Calculated properties

At the transition-state theory on ωB97M-V//PBE0-D3(BJ) with Lindemann falloff level, the gas-phase reaction CH2CCHCHCHCCH → CHCCHCCHCCH + H2 (remark: this method missed its lab check on main-group rates) shows a base-10 logarithm of the reaction rate constant in s⁻¹ at 300 °C in N₂ at 100 Pa of -20.3.
According to BEEF-vdW + harmonic transition-state theory on rescaled rev-vdW-DF2 geometries and vibrations, diffusion of subsurface P toward the Si-terminated tetragonal MoSi₂(112) surface (initial state: most stable subsurface site down to 2.15 Å, final state: most stable surface site, 1.2 P atoms nm⁻²) (remark: not checked against measurements; a host atom moved far off its site; metastable, as a structure with a displaced host atom lies over 1 eV lower; the saddle leads to a state with a displaced host atom) has a log₁₀ rate constant (s⁻¹) at 200 °C of 12.4, a log₁₀ rate constant (s⁻¹) at 300 °C of 12.5 and a log₁₀ rate constant (s⁻¹) at 400 °C of 12.6.
According to RPBE + harmonic transition-state theory on rescaled rev-vdW-DF2 geometries and vibrations, inward migration of O at the mixed Si/Ti-terminated (131) surface of C54-TiSi₂ (axes a < b < c, the most weakly bound atom of an adsorbed layer of 5.4 O atoms/nm² (4 per cell), with the others left on the surface, from its most stable site up to 2.15 Å deep to that 2.15 to 4.3 Å deep) (remark: not checked against measurements; metastable, as a structure with another adatom moved lies lower) has a log₁₀ rate constant (s⁻¹) at 200 °C of 2.9, a log₁₀ rate constant (s⁻¹) at 300 °C of 4.6 and a log₁₀ rate constant (s⁻¹) at 400 °C of 5.8.
At the RPBE + harmonic transition-state theory on rescaled rev-vdW-DF2 geometries and vibrations level, inward transport of fluorine atoms at the (100)-oriented molybdenum surface (1.3 F nm⁻², initial state: lowest-energy site ≤ 2.15 Å deep, final state: lowest-energy site 2.15–4.3 Å deep) (remark: not checked against measurements) shows a log₁₀ rate constant (s⁻¹) at 200 °C of 3.9, a log₁₀ rate constant (s⁻¹) at 300 °C of 5.3 and a log₁₀ rate constant (s⁻¹) at 400 °C of 6.3.
At the BEEF-vdW + harmonic transition-state theory on rescaled rev-vdW-DF2 geometries and vibrations level, inward transport of sulfur atoms at the (0001)-oriented titanium surface (1.9 S nm⁻², initial state: lowest-energy site ≤ 2.15 Å deep, final state: lowest-energy site 2.15–4.3 Å deep) (remark: not checked against measurements; magnetic, but relaxed without spin) shows a log₁₀ rate constant (s⁻¹) at 200 °C of -1.6, a log₁₀ rate constant (s⁻¹) at 300 °C of 0.9 and a log₁₀ rate constant (s⁻¹) at 400 °C of 2.7.
According to r2SCAN+rVV10 + harmonic transition-state theory on rescaled rev-vdW-DF2 geometries and vibrations, H diffusion into the Si/Ti-terminated Ti₅Si₃(0001) surface (5 H per cell (10.4 nm⁻²), the most weakly bound one diffusing from its most stable site in the first 2.15 Å to the most stable site 2.15–4.3 Å below the surface while the others stay on the surface, no tunneling) (remark: not checked against measurements; the slab may have a lower magnetic state) has a log₁₀ rate constant (s⁻¹) at 200 °C of 8.4, a log₁₀ rate constant (s⁻¹) at 300 °C of 9.2 and a log₁₀ rate constant (s⁻¹) at 400 °C of 9.8.
At the r2SCAN+rVV10 + harmonic transition-state theory on rescaled rev-vdW-DF2 geometries and vibrations level, outward diffusion of F at the Rh(111) surface (the most weakly bound atom of an adsorbed layer of 5.3 F atoms/nm² (3 per cell), with the others left on the surface, from its most stable site 2.15 to 4.3 Å deep to that on the surface) (remark: not checked against measurements; the slab may have a lower magnetic state; a host atom moved far off its site; metastable, as a structure with a displaced host atom lies lower; a lower route may have been missed) shows a log₁₀ rate constant (s⁻¹) at 200 °C of 0.5, a log₁₀ rate constant (s⁻¹) at 300 °C of 2.5 and a log₁₀ rate constant (s⁻¹) at 400 °C of 4.0.
At the r2SCAN+rVV10 + harmonic transition-state theory on rescaled rev-vdW-DF2 geometries and vibrations level, C out-diffusion at the W(100) surface (initial state: most stable subsurface site down to 2.15 Å, final state: most stable surface site, 1.2 C atoms nm⁻²) (remark: the same calculation in rev-vdW-DF2 missed its lab check) shows a log₁₀ rate constant (s⁻¹) at 200 °C of 5.7, a log₁₀ rate constant (s⁻¹) at 300 °C of 7.0 and a log₁₀ rate constant (s⁻¹) at 400 °C of 8.0.
At the transition-state theory on r2SCAN+rVV10 level, the reaction Si-C + CH3OH → Si-OCH3 + H-C of one molecule with one Si-C bond in organosilicate glass (SiCOH) with CH2 as a quarter of its bridges (modelled as Si32C16O48H32) (at one 1.86 Å bond picked as typical, with the attacked Si bonded to 2 O and 2 C, and the leaving C to 2 H and 2 Si at angles of 108°, 110° and 118° to the bond) (remark: not checked against measurements; the glass is a bond-switching model; may be several orders of magnitude too high; no tunnelling or back reaction) shows an intrinsic rate constant at 25 °C with the molecule in place at the bond (log10 of the value in s⁻¹) of -26.5 and a base-10 logarithm of the per-bond reaction rate in s⁻¹ under equilibrium with the gas phase (p = 1 bar, T = 25 °C) of -26.5.
According to BEEF-vdW + harmonic transition-state theory on rescaled rev-vdW-DF2 geometries and vibrations, inward transport of oxygen atoms at the (111)-oriented copper surface (5.9 at./nm² of adsorbed O (3 per simulation cell), weakest-bound atom migrating from the shallower (≤ 2.15 Å) to the deeper (2.15–4.3 Å) subsurface region, most stable site in each, others as surface spectators) (remark: not checked against measurements; a host atom moved far off its site; the saddle leads to a state with another adatom moved) has a log₁₀ rate constant (s⁻¹) at 200 °C of 2.3, a log₁₀ rate constant (s⁻¹) at 300 °C of 4.0 and a log₁₀ rate constant (s⁻¹) at 400 °C of 5.3.
According to transition-state theory on r2SCAN+rVV10, the reaction Se-Se + H2 → Se-H + H-Se of one molecule with one Se-Se bond in As₂Se₃ in the amorphous state (bond length 2.36 Å at one typical site, Se under attack bonded to 1 Se and 1 As, leaving Se to 1 Se and 1 As, inclined 97° to the bond) (remark: not checked against measurements; a learned potential made the glass; other bonds change too; may be several orders of magnitude too high; no tunnelling or back reaction) has an intrinsic rate constant at 25 °C with the molecule in place at the bond (log10 of the value in s⁻¹) of -3.6 and a base-10 logarithm of the per-bond reaction rate in s⁻¹ under equilibrium with the gas phase (p = 1 bar, T = 25 °C) of -19.4.
At the transition-state theory on r2SCAN+rVV10 level, the reaction Si-O + H2 → Si-H + H-O of one molecule with one Si-O bond in Zn₂SiO₄ in the amorphous state (for a representative 1.61 Å bond between the Si under attack (bound to 4 O) and the leaving-group O (bound to 1 Si and 2 Zn, at 118° and 148° to the bond)) (remark: not checked against measurements; a learned potential made the glass; other bonds change too; the search is unsure in glasses with a metal; reducing the cations instead may be far more favourable; the highest of 2 saddles; rough, as the saddle's unstable mode wasn't resolved; the attacked bond doesn't fully break; a higher saddle may lie on the way; no tunnelling or back reaction) shows an intrinsic rate constant at 400 °C with the molecule in place at the bond (log10 of the value in s⁻¹) of -3.6, a base-10 logarithm of the per-bond reaction rate in s⁻¹ under equilibrium with the gas phase (p = 1 bar, T = 400 °C) of -8.5, an intrinsic rate constant at 900 °C with the molecule in place at the bond (log10 of the value in s⁻¹) of 2.8 and a base-10 logarithm of the per-bond reaction rate in s⁻¹ under equilibrium with the gas phase (p = 1 bar, T = 900 °C) of -2.2.
At the BEEF-vdW + harmonic transition-state theory on rescaled rev-vdW-DF2 geometries and vibrations level, S diffusion into the Al-terminated Al₃Ta(110) surface (1.4 sulfur atoms per square nanometre, from its most stable site on the surface to its most stable site 2.15 to 5 Å down) (remark: not checked against measurements; the saddle leads to a state with a displaced host atom) shows a log₁₀ rate constant (s⁻¹) at 200 °C of -54.8, a log₁₀ rate constant (s⁻¹) at 300 °C of -43.0 and a log₁₀ rate constant (s⁻¹) at 400 °C of -34.8.
According to BEEF-vdW + harmonic transition-state theory on rescaled rev-vdW-DF2 geometries and vibrations, N out-diffusion at Al-terminated Al₃Ti(110) (initial state: most stable subsurface site down to 2.15 Å, final state: most stable surface site, 1.4 N atoms nm⁻²) (remark: not checked against measurements) has a log₁₀ rate constant (s⁻¹) at 200 °C of 2.6, a log₁₀ rate constant (s⁻¹) at 300 °C of 4.4 and a log₁₀ rate constant (s⁻¹) at 400 °C of 5.6.
At the r2SCAN+rVV10 + harmonic transition-state theory on rescaled rev-vdW-DF2 geometries and vibrations level, inward migration of Cl at the Si-terminated t-WSi₂(112) surface (1.2 chlorine atoms per square nanometre, from its most stable site on the surface to its most stable site 2.15 to 4.3 Å down) (remark: not checked against measurements; rough, as the saddle is mainly a motion of other atoms; the saddle leads to a state with a displaced host atom) shows a log₁₀ rate constant (s⁻¹) at 200 °C of -102.7, a log₁₀ rate constant (s⁻¹) at 300 °C of -82.7 and a log₁₀ rate constant (s⁻¹) at 400 °C of -68.7.
According to transition-state theory on r2SCAN+rVV10, the reaction Si-O + CH3OH → Si-OCH3 + H-O of one molecule with one Si-O bond in amorphous Si₃₆O₇₅H₆ cell representing SiO₂ with one OH per six silicon atoms (site selected as typical, Si–O distance 1.62 Å, first shell of 4 O for the attacked Si and 2 Si for the leaving O, Si–O–Si = 128°) (remark: not checked against measurements; the glass is a bond-switching model; may be several orders of magnitude too high; the highest of 2 saddles; rough, as the saddle's unstable mode wasn't resolved; a higher saddle may lie on the way; no tunnelling or back reaction) has an intrinsic rate constant at 25 °C with the molecule in place at the bond (log10 of the value in s⁻¹) of -14.7 and a base-10 logarithm of the per-bond reaction rate in s⁻¹ under equilibrium with the gas phase (p = 1 bar, T = 25 °C) of -23.2.
According to r2SCAN+rVV10 + harmonic transition-state theory on rescaled rev-vdW-DF2 geometries and vibrations, S out-diffusion at the Nb(110) surface (initial state: most stable subsurface site down to 2.15 Å, final state: most stable surface site, 1.6 S atoms nm⁻²) (remark: not checked against measurements; a host atom moved far off its site) has a log₁₀ rate constant (s⁻¹) at 200 °C of 10.6, a log₁₀ rate constant (s⁻¹) at 300 °C of 11.0 and a log₁₀ rate constant (s⁻¹) at 400 °C of 11.3.
According to rev-vdW-DF2 + harmonic transition-state theory, H diffusion into the Si-terminated MnP-type RhSi(011) surface (axes b < a < c, the most weakly bound atom of an adsorbed layer of 10.1 H atoms/nm² (8 per cell), with the others left on the surface, from its most stable site on the surface to that up to 2.15 Å deep, no tunneling) (remark: not checked against measurements) has a log₁₀ rate constant (s⁻¹) at 200 °C of 1.5, a log₁₀ rate constant (s⁻¹) at 300 °C of 3.5 and a log₁₀ rate constant (s⁻¹) at 400 °C of 4.9.
According to RPBE + harmonic transition-state theory on rescaled rev-vdW-DF2 geometries and vibrations, inward migration of F at Al-terminated γ-TiAl(110) (indices of the four-atom cell, the most weakly bound atom of an adsorbed layer of 4.4 F atoms/nm² (3 per cell), with the others left on the surface, from its most stable site on the surface to that up to 2.15 Å deep) (remark: not checked against measurements; the saddle leads to a state with another adatom moved) has a log₁₀ rate constant (s⁻¹) at 200 °C of -15.2, a log₁₀ rate constant (s⁻¹) at 300 °C of -10.2 and a log₁₀ rate constant (s⁻¹) at 400 °C of -6.8.
At the transition-state theory on r2SCAN+rVV10 level, the reaction Si-O + HCl → Si-Cl + H-O of one molecule with one Si-O bond in amorphous SiOCN with 11% H (modelled as Si40O40N18C10H14) (at one 1.66 Å bond picked as typical, with the attacked Si bonded to 2 O, 1 N and 1 C, and the leaving O to 2 Si at an angle of 120° to the bond) (remark: not checked against measurements; the glass is a bond-switching model; may be several orders of magnitude too high; the highest of 2 saddles; rough, as the saddle's unstable mode wasn't resolved; no tunnelling or back reaction) shows an intrinsic rate constant at 25 °C with the molecule in place at the bond (log10 of the value in s⁻¹) of -25.4 and a base-10 logarithm of the per-bond reaction rate in s⁻¹ under equilibrium with the gas phase (p = 1 bar, T = 25 °C) of -31.8.
According to transition-state theory on r2SCAN+rVV10, the reaction Zr-O + NH3 → Zr-NH2 + H-O of one molecule with one Zr-O bond in Zr₂Al₂O₇ in the amorphous state (selected Zr–O bond, r = 2.03 Å, low TS and product energy, Zr (attacked) bound to 7 O, O (leaving) bound to 1 Al and 2 Zr at 104° and 129° to the bond) (remark: not checked against measurements; a learned potential made the glass; other bonds change too; the search is unsure in glasses with a metal; includes the molecule's move from another atom, where it may react more easily; the attacked bond doesn't fully break; no tunnelling or back reaction) has an intrinsic rate constant at 400 °C with the molecule in place at the bond (log10 of the value in s⁻¹) of 3.4 and an intrinsic rate constant at 900 °C with the molecule in place at the bond (log10 of the value in s⁻¹) of 7.6.
At the transition-state theory on r2SCAN+rVV10 level, the reaction Zr-O + H2S → Zr-SH + H-O of one molecule with one Zr-O bond in amorphous ZrO2 (at one 1.96 Å bond picked for a low product, with the attacked Zr bonded to 6 O, and the leaving O to 2 Zr at an angle of 146° to the bond) (remark: not checked against measurements; a learned potential made the glass; other bonds change too; the search is unsure in glasses with a metal; no tunnelling or back reaction) shows an intrinsic rate constant at 400 °C with the molecule in place at the bond (log10 of the value in s⁻¹) of 9.7, a base-10 logarithm of the per-bond reaction rate in s⁻¹ under equilibrium with the gas phase (p = 1 bar, T = 400 °C) of -6.1, an intrinsic rate constant at 900 °C with the molecule in place at the bond (log10 of the value in s⁻¹) of 11.2 and a base-10 logarithm of the per-bond reaction rate in s⁻¹ under equilibrium with the gas phase (p = 1 bar, T = 900 °C) of -1.5.
At the transition-state theory on r2SCAN+rVV10 level, the reaction Al-N + H2 → Al-H + H-N of one molecule with one Al-N bond in amorphous Al3O3N (at one 1.85 Å bond picked as typical, with the attacked Al bonded to 2 O and 2 N, and the leaving N to 4 Al at angles of 85°, 107° and 125° to the bond) (remark: not checked against measurements; a learned potential made the glass; other bonds change too; may be several orders of magnitude too high; the search is unsure in glasses with a metal; includes the molecule's move from another atom, where it may react more easily; the attacked bond doesn't fully break; no tunnelling or back reaction) shows an intrinsic rate constant at 25 °C with the molecule in place at the bond (log10 of the value in s⁻¹) of -4.5.
According to r2SCAN+rVV10 + harmonic transition-state theory on rescaled rev-vdW-DF2 geometries and vibrations, F diffusion into the Ni/Si-terminated NiSi(111) surface (b < a < c, 1.3 F/nm², surface to ≤ 2.15 Å subsurface, most stable sites) (remark: not checked against measurements; a whole plane shifted sideways, so it may depend on the slab's size; the saddle leads to a state with a displaced host atom) has a log₁₀ rate constant (s⁻¹) at 200 °C of -28.9, a log₁₀ rate constant (s⁻¹) at 300 °C of -21.6 and a log₁₀ rate constant (s⁻¹) at 400 °C of -16.5.